r2SCAN meta-GGA gives an O atom (bonded to 2 In and 1 Ga; 3.99 Å from the defect) at an O vacancy holding one H (charge -1; as H on metal; the missing O was bonded to 1 In, 2 Ga and 1 Zn; nearest metals Ga at 1.6 Å, Ga at 1.8 Å, Zn at 2.5 Å, In at 2.8 Å and Ga at 3.3 Å) in amorphous In-Ga-Zn oxide (In:Ga:Zn = 2:3:1) (remark: such values missed their lab check; a learned potential made the glass; metals trap two of the electrons, and in HSE06 such forms are almost never as stable as charge +1) a quadrupole coupling C_Q of ¹⁷O of -2.45 MHz and a field-gradient asymmetry η of 0.62. LAK on r2SCAN geometries predicts that an O atom (bonded to 4 In at 2.07 to 2.44 Å) in amorphous In-Ga-O with In:Ga = 2:1 (defect-free, melt-quenched sample 6) (remark: such values missed their lab check; a learned potential made the glass) has a quadrupole coupling C_Q of ¹⁷O of 3.13 MHz. HSE06 on r2SCAN geometries gives an O atom (bonded to 1 Ga and 3 Zn; 3.27 Å from the defect) at interstitial H (charge -1; as a hydroxyl; nearest metals Zn at 2.4 Å, Zn at 2.4 Å, Ga at 2.5 Å, Zn at 2.9 Å and Zn at 3.1 Å) in amorphous Ga-Zn oxide (Ga:Zn = 1:2) (remark: such values missed their lab check; a learned potential made the glass; metals trap two of the electrons, and in HSE06 such forms are almost never as stable as charge +1; includes a lasting rearrangement of the glass) a quadrupole coupling C_Q of ¹⁷O of -3.06 MHz. r2SCAN meta-GGA gives an O atom (bonded to 3 In; 3.84 Å from the defect) at interstitial H (charge -1; as a hydroxyl; nearest metals In at 2.4 Å, Ga at 2.5 Å, In at 2.8 Å, In at 2.8 Å and In at 3.2 Å) in amorphous In-Ga-Zn oxide (In:Ga:Zn = 2:1:1) (remark: such values missed their lab check; a learned potential made the glass; it may ionize in a larger cell; metals trap two of the electrons, and in HSE06 such forms are almost never as stable as charge +1; includes a lasting rearrangement of the glass) a quadrupole coupling C_Q of ¹⁷O of 3.73 MHz and a field-gradient asymmetry η of 0.79. LAK on r2SCAN geometries predicts that an O atom (bonded to 3 In and 1 Ga at 2.02 to 2.16 Å) in amorphous In-Ga oxide (In:Ga = 3:1) (defect-free, quenched sample 8) (remark: such values missed their lab check; a learned potential made the glass) has a quadrupole coupling C_Q of ¹⁷O of -0.96 MHz. LAK on r2SCAN geometries gives an O atom (bonded to 4 In; 3.10 Å from the defect) at an O vacancy with one H 2.5 Å away (charge -1; as H on metal; the missing O was bonded to 3 In; the metals nearest to the vacant site are In at 1.7 Å, In at 2.0 Å, In at 2.5 Å, In at 3.3 Å and In at 4.0 Å) in amorphous In2O3 (remark: such values missed their lab check; a learned potential made the glass; it may ionize in a larger cell; metals trap two of the electrons, and in HSE06 such forms are almost never as stable as charge +1) a quadrupole coupling C_Q of ¹⁷O of 1.60 MHz. LAK on r2SCAN geometries gives an O atom (bonded to 2 In and 2 Zn; 3.73 Å from the defect) at interstitial H (charge +1; as a hydroxyl; nearest metals Zn at 2.5 Å, In at 2.7 Å, Zn at 3.0 Å, Zn at 3.1 Å and Ga at 3.4 Å) in a-InGaZnO4 at a low density of 5.24 g/cm³ (remark: such values missed their lab check; a learned potential made the glass; includes a lasting rearrangement of the glass) a quadrupole coupling C_Q of ¹⁷O of 1.90 MHz. r2SCAN with semicore states gives an O atom (bonded to 1 In and 3 Zn at 1.98 to 2.13 Å) in amorphous In-Zn-O with In:Zn = 1:3 (defect-free, melt-quenched sample 5) (remark: such values missed their lab check; a learned potential made the glass) a quadrupole coupling C_Q of ¹⁷O of -3.69 MHz. LAK on r2SCAN geometries predicts that an O atom (bonded to 3 In; 3.46 Å from the defect) at an O vacancy (charge +2; the missing O was bonded to 3 In; nearest metals In at 2.3 Å, In at 2.5 Å, In at 3.2 Å, In at 3.6 Å and In at 3.7 Å) in amorphous In-Zn oxide (In:Zn = 5:1) (remark: such values missed their lab check; a learned potential made the glass; includes a lasting rearrangement of the glass) has a quadrupole coupling C_Q of ¹⁷O of -3.70 MHz. HSE06 on r2SCAN geometries predicts that an O atom (bonded to 1 In and 3 Zn; 3.74 Å from the defect) at interstitial H (charge +1; as a hydroxyl; nearest metals Zn at 2.2 Å, Zn at 2.4 Å, Zn at 2.5 Å, Zn at 2.6 Å and Zn at 3.0 Å) in amorphous In-Zn-O with In:Zn = 1:5 (remark: such values missed their lab check; a learned potential made the glass; includes a lasting rearrangement of the glass) has a quadrupole coupling C_Q of ¹⁷O of -0.89 MHz. LAK on r2SCAN geometries predicts that an O atom (bonded to 1 In and 2 Ga at 1.84 to 2.11 Å) in amorphous multicomponent oxide with In, Ga and Zn cations in a mole ratio of 1:4:1 (defect-free, melt-quenched sample 3) (remark: such values missed their lab check; a learned potential made the glass) has a quadrupole coupling C_Q of ¹⁷O of 5.46 MHz. r2SCAN with semicore states gives an O atom (bonded to 2 Ga and 1 Zn at 1.84 to 1.98 Å) in amorphous multicomponent oxide with In, Ga and Zn cations in a mole ratio of 1:3:2 (defect-free, melt-quenched sample 8) (remark: such values missed their lab check; a learned potential made the glass) a quadrupole coupling C_Q of ¹⁷O of 5.65 MHz. r2SCAN meta-GGA gives an O atom (bonded to 2 Ga and 1 Zn; 2.89 Å from the defect) at interstitial H (charge +1; as a hydroxyl; nearest metals Ga at 2.4 Å, Ga at 2.5 Å, Ga at 2.6 Å, Zn at 2.9 Å and Zn at 3.1 Å) in amorphous Ga-Zn oxide (Ga:Zn = 1:1) (remark: such values missed their lab check; a learned potential made the glass; includes a lasting rearrangement of the glass) a quadrupole coupling C_Q of ¹⁷O of 5.66 MHz and a field-gradient asymmetry η of 0.13. r2SCAN with semicore states predicts that an O atom (bonded to 1 In and 3 Zn at 1.95 to 2.13 Å) in amorphous multicomponent oxide with In, Ga and Zn cations in a mole ratio of 2:1:3 (defect-free, melt-quenched sample 6) (remark: such values missed their lab check; a learned potential made the glass) has a quadrupole coupling C_Q of ¹⁷O of 2.56 MHz. LAK on r2SCAN geometries predicts that an O atom (bonded to 1 Ga and 3 Zn; 2.86 Å from the defect) at interstitial H (charge -1; as a hydroxyl; nearest metals Zn at 2.3 Å, Zn at 2.5 Å, Zn at 2.5 Å, Zn at 2.6 Å and Zn at 2.9 Å) in amorphous multicomponent oxide with In, Ga and Zn cations in a mole ratio of 1:1:4 (remark: such values missed their lab check; a learned potential made the glass; metals trap two of the electrons, and in HSE06 such forms are almost never as stable as charge +1; includes a lasting rearrangement of the glass) has a quadrupole coupling C_Q of ¹⁷O of -2.70 MHz. HSE06 on r2SCAN geometries gives an O atom (bonded to 3 In and 1 Zn; 2.91 Å from the defect) at interstitial H (charge +1; as a hydroxyl; nearest metals Zn at 2.4 Å, Zn at 2.4 Å, In at 2.7 Å, In at 2.9 Å and Ga at 3.0 Å) in amorphous multicomponent oxide with In, Ga and Zn cations in a mole ratio of 3:1:1 (remark: such values missed their lab check; a learned potential made the glass) a quadrupole coupling C_Q of ¹⁷O of -0.98 MHz.